Calculated properties

At the r2SCAN level, NiAuZn2 (I4/mmm) shows a width of hyperbolic range of 0.00 eV and a mean interband ε2 from 800 to 2500 nm of 18.
According to r2SCAN, La2Ni4ZnSi3 (P-4m2) has a nearest neighbours (Ni–Si) of 2.36 Å, a nearest neighbours (Ni–Zn) of 2.41 Å and a nearest neighbours (La–Ni) of 3.14 Å.
According to r2SCAN, LaZr2Pd9 (P4/mmm) has an electrons per atom (filled shells, La 5d) of 2.2, a band centre from the Fermi level (filled shells, La 5d) of -3.27 eV, an electrons per atom (filled shells, La 4f) of 0.3, a band centre from the Fermi level (filled shells, La 4f) of -2.87 eV, an electrons per atom (filled shells, Zr 4d) of 2.7 and a band centre from the Fermi level (filled shells, Zr 4d) of -3.43 eV.
At the r2SCAN level, Ca2Ni3RuGe4 (P-4m2) shows a mean Bader charge (Ca) of 1.40 e, a mean Bader charge (Ni) of -0.43 e, a mean Bader charge (Ru) of -0.55 e and a mean Bader charge (Ge) of -0.24 e.